{"formula": "MgCdZn2Te4", "sg": "Cm", "case": "(010) surface, 4.5 Å film", "xc": "SevenNet-l3i5 (machine-learned potential)", "γ_surf [J m-2]": 0.17}